B2 adsorbed on Al/Sc-terminated Al3Sc(111) was studied in rev-vdW-DF2 (remark: the surface itself rearranges; an adsorbed atom has sunk below the surface), where its shortest interfacial B–Al bond, adsorbate B to surface Al equals 2.19 angstrom, its shortest interfacial B–Sc bond, adsorbate B to surface Sc equals 2.51 angstrom and its B-B bond length of the adsorbed species equals 1.68 angstrom.